HSEsol run on SnHg4Mg11Te16 (C222), NSP calculation finished: volume = 34 Å³ per atom